Computed values

According to r2SCAN+rVV10, AgCsTe (space group P-6m2) has a formation energy relative to the convex hull of 0.0 meV per atom, an energy of cohesion of 2.92 eV atom⁻¹, a density of 5.57 g/cm^3 and a heat of formation with spin-orbit effects included of -0.766 eV atom⁻¹.
At the r2SCAN+rVV10 level, C22H20F12HgN4P2 (space group P-1) shows a formation energy relative to the convex hull of 183 meV per atom, an energy of cohesion of 4.85 eV atom⁻¹, a density of 2.35 g/cm^3 and a heat of formation with spin-orbit effects included of -0.691 eV atom⁻¹.